Simulation summary

hexagonal Ti₆AlSb₂ (P-62m), constrained to the Ti₆SnSb₂ lattice | HSE | density of states within about 0.2 eV of the Fermi level 0.223 states/eV per atom